According to HSE06 hybrid DFT, a freestanding sheet of FeGaO$_2$Br$_2$ has a net spin moment of 0.00 μB per atom. At the DFT (PBE) level, NaFeP$_2$S$_7$ (C2) shows a net spin moment of 0.09 μB per atom. According to PBE+U, Eu$_8$CoGa$_3$ (P6$_3$mc) has a net spin moment of 4.89 μB per atom. At the DFT-LDA level, CrTiCN (P4/mmm) (uniaxial strain ε = -1% along [100]) (remark: not the ground state) shows a net spin moment of 0.34 μB per atom. According to LAK, CuSnO$_2$ (I4mm) (remark: doubtful) has a net spin moment of 0.25 μB per atom. At the DFT (PBEsol) level, MnO4W (Cmmm, no. 65) (FM state) shows a net spin moment of 0.71 μB per atom. According to DFT (PBEsol), Cu2MnGaTe4 (I-4) ((001) biaxial strain, ε = +0.8%) has a net spin moment of 0.50 μB per atom. At the DFT (PBE) level, Co2Ge (Pnma) (-1.5% uniaxial strain along [100]) shows a net spin moment of 0.39 μB per atom. According to DFT-LDA, MnS2 (Pa-3) (spins ferromagnetic) has a net spin moment of 0.33 μB per atom. At the DFT (PBEsol) level, Pb$_2$TiFeO$_6$ (P4/mmm) shows a net spin moment of 0.34 μB per atom. At the r2SCAN meta-GGA level, Fe$_6$Zn$_2$BN (P4/mmm) shows a net spin moment of 1.39 μB per atom. According to r2SCAN+rVV10, VPtS$_2$Se$_2$ (C2/m) (under uniaxial strain of +3% in the [001] direction, other dimensions fixed) has a net spin moment of 0.21 μB per atom. According to PW91, VSnS3Se (P3m1) has a net spin moment of 0.18 μB per atom. At the PBE+U level, KNaCrF5 (Cmcm) shows a net spin moment of 0.38 μB per atom. At the DFT (PBE) level, PbFe$_2$SnO$_6$ (P4/mmm) shows a net spin moment of 0.68 μB per atom. According to revTPSS, MnSbO3 (R3m) (-3% biaxial strain in the (0001) plane, other dimensions held) has a net spin moment of 0.80 μB per atom.